Computed values

trigonal KRuIrO₆ (potassium ruthenium iridium oxide) in P312, #149 / DFT-r2SCAN / cohesive energy E_c including the spin-orbit interaction: 4.49 eV per atom
monoclinic Np(PO₄)Cl in C2/m, #12 / DFT-r2SCAN / atomic volume: 15.0 Å3/atom